How well do first-principles methods describe LiScS2 (R-3m)?

Lattice constant c
- expt.: 18.318 Å (α-NaFeO2 type)
- calculated, GGA-PBEsol: 17.99 Å
- calculated, GGA-PBE: 18.26 Å

Lattice constant a
- expt.: 3.687 Å (α-NaFeO2 type)
- calculated, GGA-PBE: 3.692 Å
- calculated, GGA-PBEsol: 3.648 Å